## InGaSeTe (R3m, #160)
SevenNet-0+D3(BJ) (machine-learned potential) results
stiffness matrix element C44: 5.04 GPa
νH: 0.334

## YVRu₂ (P4/mmm, #123)
SevenNet-0 (machine-learned potential) results
stiffness matrix element C44: 21.98 GPa
νH: 0.409
polycrystalline longitudinal sound velocity: 4.980 km/s
isotropic aggregate VS: 1.951 km/s
Debye temperature ΘD from the average sound velocity: 258.6 K

## In₅AsSb₄ (R3m, #160)
MACE-MPA-0 (machine-learned potential) results
stiffness matrix element C44: 14.87 GPa

## Cd₂In₂AlGaO₈ (R3m, #160)
MACE-MPA-0 (machine-learned potential) results
stiffness matrix element C44: 29.88 GPa
maximum zone-centre phonon frequency ω_max of the modelled cell: 652.0 1/cm

## CdCo₂Sb₂P₆O₂₄ (R3̄, #148)
PET-OMat-S (machine-learned potential) results
stiffness matrix element C44: 41.66 GPa
maximum zone-centre phonon frequency ω_max of the modelled cell: 1165 1/cm
νH: 0.245
polycrystalline longitudinal sound velocity: 5.823 km/s
isotropic aggregate VS: 3.382 km/s
Debye temperature ΘD from the average sound velocity: 475.2 K

## SnSi₂Ge₃ (P3m1, #156)
DFT-PBEsol results
stiffness matrix element C44: 39.84 GPa

## Ga₆N₅As (P3m1, #156)
GFN1-xTB (tight binding) results
stiffness matrix element C44: 27.12 GPa
νH: 0.304

## In2SeS (R3m)
PET-OMAD-S+D3(BJ) (machine-learned potential) results
stiffness matrix element C44: 14.65 GPa
νH: 0.275